Simulation summary

Task: estimate the r²SCAN ΔSCF on r²SCAN+rVV10 geometries result for a C atom (bonded to H and 2 C; one of 5 alike) of intact adsorbed aniline on clean (0001) face of Al₂O₃ in the alpha phase (adsorbed at a surface density of 0.73 × 10¹⁴ per cm²) (remark: not checked against measurements).
Answer: ΔEB C 1s vs. gas-phase aniline C bonded to H and 2 C, mean over 5 such atoms 0.81 eV, initial-state part of the C 1s shift (relative to C bonded to H and 2 C in gaseous aniline, a mean over 5 such atoms) 1.65 eV and final-state (screening) part of the C 1s shift (relative to C bonded to H and 2 C in gaseous aniline, a mean over 5 such atoms) -0.84 eV

Q: What does DD-PBE0 on r²SCAN geometries give for an extra Ni atom in amorphous Ta3N5 (charge +2, mean over cells) (remark: not checked against measurements; a learned potential made the glass; a lower path may be missing; an electronic state is unsure)?
A: The diffusion barrier for 10 Å of travel starting at the global-minimum site is 2.24 eV.